{"formula": "Ca3ZrTa3N8", "sg": "R-3m", "case": "neutral Ta vacancy, 30-atom cell", "xc": "r²SCAN", "electronic density of states near the Fermi level (within about 0.4 eV) [states/eV per atom]": 0.304}
{"formula": "Ga6Ni2Co", "sg": "#164", "xc": "MACE-MPA-0 (machine-learned potential)", "bulk modulus [GPa]": 97}